Within GW (G0W0 from PBEsol), the (010) face of MgCd₂SSe₂ in Imm2 (slab thickness = 12.6 Å) is found to have a computed band-gap energy of 2.93 eV.
Within DFT-r2SCAN, the (110) face of ScTiO in P4/nmm (slab thickness = 8.9 Å) is found to have a density of states within about 0.2 eV of the Fermi energy of 0.793 states/eV per atom.
Within rMS-RPBEl, the point defect Hf_Co in delafossite PdCoO₂ (1/7 substitution) is found to have a density of states within about 0.4 eV of the Fermi energy of 0.325 states/eV per atom.
Within HSEsol, the (10-10) surface of LiGaPb2O6 in P-31m (18.7 Å film) is found to have a computed smallest valence-to-conduction band gap at the same k-point of 1.074 eV.
Within HISS, the (001) face of Cs₂IrOCl₅ in Cmcm (slab thickness = 12.9 Å) is found to have a maximum local spin moment of 0.903 μ_B.
The (101̄0) face of Cu₅In in P6̄2m (slab thickness = 11.9 Å) was studied in MACE-MPA-0 (machine-learned potential), where its γ_surf equals 1.38 J/m2.
Within DFT (LDA), the point defect Srᵢ× in Sr₂Cu₆As₅ in I4/mmm (supercell of 26 atoms) is found to have a density of states within about 0.4 eV of the Fermi energy of 0.256 states/eV per atom.
The point defect V_Al× (site 1 of 2) in WAlN₂ in P3m1 (32-atom cell, μi = μi(pure element)) was studied in MS-PBEl (remark: doubtful: it includes the strain energy of another functional's geometry), where its formation energy E_f equals 5.17 eV.
The (001) face of CrPdAs in Pnma (slab thickness = 11.3 Å) was studied in DFT-r2SCAN (remark: doubtful: it includes the strain energy of another functional's geometry), where its γ_surf equals 1.19 J/m2.
Within TM, a neutral S vacancy in PdGeS in Pca21 (24-atom cell, from the pure elements) (remark: doubtful: it includes the strain energy of another functional's geometry) is found to have a formation energy E_f of 2.56 eV.
Ag substituting for Zn (site 4 of 5) in 15R-ZnS in R3m (1 in 15) was studied in r2SCAN+rVV10, where its ΔE_sub equals 2.66 eV.
Within DFT (LDA), the (112̄0) face of Pt₂CuIn₄ in R3̄m (slab thickness = 8.6 Å) is found to have a computed band-gap energy of 0.00 eV.
The (010) surface of Co7Ga3 in C2/m (6.0 Å film) was studied in DFT-r2SCAN, where its magnetic moment per atom equals 1.12 μ_B/atom.
Ti₆IrGe₂ in P6̄2m was studied in DFT-r2SCAN, where its density of states within about 0.4 eV of the Fermi energy equals 0.968 states/eV per atom.
Within DFT-r2SCAN, the point defect Ag_Pd in PdAl₂ in Fm3̄m (1/8 substitution) is found to have a ΔE_sub of 1.81 eV.
The (112̄0) face of Sc₄RhInGa₂ in R3̄m (slab thickness = 9.5 Å) was studied in DFT-PBEsol, where its work function Φ equals 3.58 eV.
The point defect Sᵢ× in ZrSn₄S₇Se₃ in P3m1 (45-atom cell, μi = μi(pure element)) was studied in DFT (LDA) (remark: doubtful: it includes the strain energy of another functional's geometry), where its formation energy E_f equals 0.43 eV.
Within DFT-HSE06, MgCd₆ZnSe₈ in I4̄m2 (remark: doubtful) is found to have a computed max. energy gap near EF of 1.762 eV and a computed occupied-unoccupied gap of 1.762 eV.
A sheet of VOF₂ in Imm2 (3L) was studied in BEEF-vdW, where its computed band-gap energy equals 1.04 eV.
Within DFT-PBEsol, Sc substituting for Nb in NbAu2 in P6/mmm (1 in 9) is found to have a density of states within about 0.4 eV of the Fermi energy of 0.330 states/eV per atom.
Within DFT-PBEsol, the point defect V_Sr× in SrCa₂Ga₂ in P4/mbm (supercell of 30 atoms) (remark: doubtful) is found to have a density of states within about 0.4 eV of the Fermi energy of 0.770 states/eV per atom.
Within DFT-r2SCAN, the (11-20) surface of Ir3Co in R-3m (4.0 Å film) is found to have a density of states within about 0.2 eV of the Fermi energy of 1.065 states/eV per atom, a spin polarisation near the Fermi level of -2.87 % and a maximum local spin moment of 2.145 μ_B.
A (110) film of WRu2Si (about 8 Å thick (on the ordered crystal's own axes), with Fe for the outermost Ru) was studied in optPBE-vdW, where its work function Φ equals 4.74 eV.
Within HSE12s, the point defect C_N× (site 2 of 2) in Hf₇TiC₆N₂ in Cm (supercell of 32 atoms) is found to have a density of states within about 0.4 eV of the Fermi energy of 0.109 states/eV per atom.